First-principles data

* YPdGa [Pnma], (001) surface, 7.5 Å film: r²SCAN density of states within about 0.2 eV of the Fermi level 0.682 states/eV per atom
* Bi3AsTe3 [P21/m], (010) surface plane, 4.3 Å thick: PET-OMAD-S (machine-learned potential) surface energy 0.25 J/m²